DFT results

cubic TiNbFe₄ (F4̄3m, #216), substitutional Os on the Fe site (Os_Fe), substitution level 1/16 / r2SCAN meta-GGA (remark: doubtful) / a-axis length 6.885 Å / mean dopant–neighbour distance over the 6 closest atoms 2.493 Å / relative change in mean atomic volume 1.247 %